First-principles data

We ran PBEsol ΔSCF on r2SCAN+rVV10 geometries on an O atom (in Br2HHfO; bonded to H and Hf, and to Hf of the surface) of the adsorbed product of the step O-HfBr3* + H2O → O-HfBr2(OH)* + HBr (earlier: HfBr4 binds at O-H and loses Br as HBr) on OH-terminated m-HfO₂(1̄11) (terminal OH: 2.3 nm⁻², bridging OH: 2.3 nm⁻²) (adsorbed at an areal density of 0.76/nm²) (remark: its lab check passed, but had no case like this; the product may have lower forms) and found that its O 1s core ionization energy (relative to the vacuum level of the surface with no adsorbate, calibrated using one experimental peak) is 536.77 eV and its O 1s binding energy shift relative to the substrate peak is 1.43 eV.
When an O atom (bonded to 3 In; 2.93 Å from the defect) at an O vacancy holding one H (charge +1; as H on metal; the missing O was bonded to 3 In; nearest metals In at 2.1 Å, In at 2.2 Å, In at 2.3 Å, In at 3.1 Å and In at 3.2 Å) in amorphous In₂O₃ (a-In₂O₃) is calculated with LAK on r2SCAN geometries (remark: such values missed their lab check; a learned potential made the glass), the ¹⁷O C_Q is 5.14 MHz.